Within HSE06, Ta2WB6 (R-3m) is found to have a volume of 9.0 Å³ per atom.

AsCl₂Br (P1, no. 1) was studied in RPA@r2SCAN (remark: doubtful: it includes the strain energy of another functional's geometry), where its energy of formation equals -0.70 eV per atom.

P2Te2S (R-3m) was studied in r2SCAN+D3(BJ), where its mean electron mass equals 0.10 electron masses.

In3AlN4 (Cm) was studied in HSE06, where its calculated smallest direct gap equals 1.107 eV.

HfVGe (P4/nmm) was studied in r2SCAN, where its density of states within about 0.2 eV of the Fermi level equals 0.378 states/eV per atom, its Drude plasma energy (mean over directions) equals 3.849 eV, its Drude plasma energy (in the basal plane) equals 4.296 eV, its Drude plasma energy (along c) equals 2.741 eV, its resistivity times mean free path, ρλ (mean over directions) equals 17.00 10⁻¹⁶ Ω m² and its resistivity times mean free path, ρλ (in the basal plane) equals 13.74 10⁻¹⁶ Ω m².

Sc₄InSnC₂ (P6̄m2, no. 187) was studied in r2SCAN, where its volume equals 18.4 Å³ per atom.

Within SCAN, SrZn₂Ag₃ (P6/mmm, no. 191) (fixed SrMg₂Ag₃ cell) is found to have a density of states within about 0.2 eV of the Fermi level of 0.288 states/eV per atom.

YAlN₂ (P3m1, no. 156) (-1.5% biaxial strain parallel to (101̄0)) was studied in r2SCAN (remark: without LO-TO splitting), where its top optical phonon equals 740 cm⁻¹.

NaLaHf2O6 (R3) was studied in r2SCAN, where its shear modulus (Hill average) equals 67.45 GPa, its Young's modulus (Hill average) equals 176.4 GPa, its elastic constant C11 equals 291.0 GPa, its elastic constant C12 equals 120.2 GPa and its elastic constant C13 equals 95.20 GPa.

PbSi₆C₇ (R3m, no. 160) was studied in PET-OMAD-S (machine-learned potential), where its lowest optical phonon at the zone centre (negative if imaginary) equals 58.80 cm⁻¹, its mean lattice thermal conductivity at 300 K equals 119.2 W/(m K), its lattice thermal conductivity across the c axis at 300 K equals 163.1 W/(m K), its lattice thermal conductivity along the c axis at 300 K equals 31.54 W/(m K) and its mean lattice thermal conductivity at 300 K with a single isotope of each element equals 130.3 W/(m K).

beta-cristobalite AlPO4 (F-43m) was studied in HSE06, where its calculated band gap equals 7.16 eV. In experiments on AlPO4 (phase not stated), the optical gap is 8.1 eV.

Zr₄NiCo (I422, no. 97) was studied in HSE06, where its calculated band gap equals 0.00 eV.